Simulation summary

formula & case & functional & remark & result \\
\hline
a-Ge0.25Te0.37Se0.38 & - & r2SCAN+rVV10 & a learned potential made the glass & harmonic lattice specific heat CV at 500 K 0.257 kJ/(kg K); harmonic lattice specific heat CV at 600 K 0.258 kJ/(kg K) \\
a-Si0.84P0.11B0.05O2.03 & - & r2SCAN+rVV10 & a learned potential made the glass & mass density (ρ) 2.205 g/cm3; modulus of elasticity 57.755 GPa; avg. CN of cations 3.960; mean bond length ⟨d⟩ 1.603 angstrom; ΔE_form -2.849 eV atom⁻¹ \\
amorphous silicon-nitrogen (42.9 at.% Si and 57.1 at.% N) & ytterbium at the silicon position (Yb_Si) & DFT-HSE06 & this method missed its lab check in oxides; a learned potential made the glass; only 2 of 6 sites gave a value & std. dev. over sites, vertical level vs. VBM, -1 → 0 0.15 eV \\
a-As0.18Sb0.22Se0.6 & - & r2SCAN+rVV10 & a learned potential made the glass; this method failed its lab check; its conductivities tend to be low & Allen-Feldman thermal conductivity at 600 K 0.161 W/m·K \\